Calculated properties

1. H_i near the a-Al₂O₃/a-Si₃N₄ interface, within amorphous Si₃N₄, 4.0 Å off interface 2, attached to 1 N in charge state q = +1, to 1 N in charge state q = -1: HISS (remark: one site in one model; shallow levels aren't counted; the H stays a proton, with its electrons on the stack's own atoms) stable charge state at the a-Si₃N₄ VBM 1 e, thermodynamically stable charge state for E_F at the a-Si₃N₄ CBM -1 e
2. N_i point defect near the SiO₂-on-Si₃N₄ interface, in a-Si₃N₄, 3.1 Å from interface 1, nearest neighbours 1 N + 2 Si (q = +1) and 3 Si (q = -3): r²SCAN (remark: one site in one model; shallow levels aren't counted) stable charge state at the a-Si₃N₄ VBM 1 e, thermodynamically stable charge state for E_F at the a-Si₃N₄ CBM -3 e